Computed values

formula & space group & system & theory & remark & Hf-177 isotropic HFCC [MHz] & b(¹⁷⁷Hf) in A∥ = a + 2b [MHz] \\
\hline
monoclinic HfO2 & P21/c & Mn on Hf's site, charge -2, spin 5/2, about C1 symmetry, nucleus: Hf with 7 O at 1.96 to 2.28 Å, 3.83 Å from the atom with the most spin & hybrid DFT (HSE06) & hardly checked against measurements for such a metal; the isotropic part lacks core polarization & 2.16 & 0.11 \\